Calculated properties

crystal, space group, system, method, remark, conduction-band effective mass [m0]
Cs4LiI5, R-3m, -, PBEsol, -, 0.33
AgBiSF2, Cmcm, -, LDA, doubtful: it relaxed to a cell whose proportions differ from the given one's by over 8%, 0.43
Ba3Hf2ZrO9, P-3m1, -, r2SCAN+rVV10, -, 0.50
Ga4AlP2As3, R3m, -, HSE06, doubtful, 0.12
Ga2AlNP2, I-4m2, -, rSCAN, -, 0.20
Sr3Y2O6, I4/mmm, -, rVV10, -, 0.38
K4SeTe, P4/mmm, -, mBJ, -, 0.44
ScGa2AlO6, C2/m, -, PBEsol, -, 0.34
PNSe, P32, -, r2SCAN+D4, -, 0.92
ScInO3, Pnma, -, r2SCAN+D3(BJ), -, 0.44
Mg3ZnSe2Te2, Amm2, -, r2SCAN+rVV10, -, 0.19
Ag2Bi2O2SSe, P4mm, -, r2SCAN, -, 0.24
LiZrRuSb, F-43m, -, HSE06, -, 0.51
BaYSe2F, P4/mmm, -, rMGGAC, -, 0.37
Pb2TeBr2, R-3m, -, r2SCAN+rVV10+SOC, -, 0.21
FrAgCu2TeSe, C2/m, superlattice with a 2 + 2 repeat, PBEsol, -, 0.46